Computed values

Q: What does DFT (PBEsol) give for the (11-20) facet of GaInO4Zn (space group R3m, rhombohedral) (8.3 Å thin film)?
A: The mean distance to the closest neighbouring atom is 1.946 Å, the film thickness measured between the outermost atomic centers is 6.840 Å and the shortest interatomic distance is 1.849 Å.

Task: estimate the PBEsol+D3(BJ) result for a sheet of Sb2Te3 (space group R-3m) (2 layers).
Answer: E_vac − E_VBM 4.71 eV

Q: What does PET-MAD-S 1.6 (machine-learned potential) give for Ga2Hf5N2Zr (space group Cm, monoclinic)?
A: The mean atomic volume is 16.4 Å3/atom.

Task: estimate the RPBE result for the (11-20) surface of Ga2NAs (space group P3m1) (5.4 Å film).
Answer: electron affinity 4.40 eV